First-principles data

crystal, symmetry, method, remark, result
Mg3Cd2ZnS6, P-4m2, BEEF-vdW, -, harmonic average of the effective mass of holes over crystal directions 0.570 m₀; Hill shear modulus 20.51 GPa; polycrystalline Young's modulus (Hill) 54.77 GPa; elastic constant C11 90.46 GPa; elastic constant C12 28.48 GPa
CsSe3, P-1, PBE0, -, computed Eg (direct) 2.543 eV
scheelite-type BaWO4, I41/a, mBEEF, doubtful, electron band mass 2.99 m₀
SbTeSe4, C2/c, LDA, -, DOS near EF (about ±0.4 eV) 0.365 states/eV per atom
YScInN3, Imm2, r²SCAN+rVV10, doubtful: it includes the strain energy of another functional's geometry, formation enthalpy -1.43 eV atom⁻¹
ZnGaF5, Immm, PET-MAD-S 1.6+D3(BJ) (machine-learned potential), -, formation enthalpy -2.73 eV atom⁻¹
ordered Sn2Te2.5S0.5, C2/m, PET-MAD-S 1.6 (machine-learned potential), doubtful: it relaxed to a cell whose proportions differ from the given one's by over 8%, Hill shear modulus 13.21 GPa; polycrystalline Young's modulus (Hill) 34.23 GPa; ν_VRH 0.296; polycrystalline longitudinal sound velocity 2.752 km/s; transverse elastic wave velocity in the polycrystal 1.482 km/s; θD from elastic constants 155.8 K
CaTl2Bi2, P6_3/mmc, r²SCAN-L, -, computed band gap Eg 0.00 eV